Calculated properties

Calculations on one impact of a neutral 15 eV He atom on clean W(100) surface (normal incidence, impact parameters 1.27 Å to top-layer W and 1.01 Å to W at depth 1.5 Å, slab at 0 K, depth measured from the topmost host atom, positive inward) with r²SCAN molecular dynamics (remark: one trajectory, not a mean) yield a projectile nearest-neighbour distance after 17.3 fs of 1.16 angstrom, a projectile nearest-neighbour distance after 23.8 fs of 2.18 angstrom, a projectile nearest-neighbour distance after 29.1 fs of 2.55 angstrom, a projectile nearest-neighbour distance after 31.6 fs of 2.94 angstrom and a projectile nearest-neighbour distance after 36.7 fs of 3.93 angstrom.
With r²SCAN molecular dynamics, we obtain for one impact of a neutral 6.8 eV Xe atom on clean Pt(111) surface (target at 0 K, bombarded at 30° to the normal, line of incidence 1.27 and 1.59 Å from two Pt atoms in the top surface plane, depth zero at the highest host atom, negative on the vacuum side) (remark: one trajectory, not a mean) a projectile nearest-neighbour distance after 1.3 fs of 4.46 angstrom, a projectile nearest-neighbour distance after 24 fs of 3.89 angstrom, a projectile nearest-neighbour distance after 44.4 fs of 3.42 angstrom, a projectile nearest-neighbour distance after 65 fs of 2.83 angstrom, a projectile nearest-neighbour distance after 86.9 fs of 2.30 angstrom and a projectile nearest-neighbour distance after 103.1 fs of 2.16 angstrom.